Calculated properties

Compound & Case & Method & Remark & Energy of the adsorbed products relative to the separated reactants [eV] \\
\hline
amorphous Al$_2$O$_3$ surface bearing 7.2 OH groups per nm² & reaction O-H* + Ru(tmm)(CO)3 → O-Ru(CO)3(tmm·H)* (Ru(tmm)(CO)3 = tricarbonyl(trimethylenemethane)ruthenium) at a full inhibitor layer of bis(dimethylamino)dimethylsilane (bound by SiMe2(NMe2)2 + H* → SiC4H12N* + C2H7N; 1.8 per nm²), supercell area of 1.11 nm² & r2SCAN+rVV10 & not checked against measurements; one patch of a glass that a learned potential made; the slab has a lower form & 0.59 \\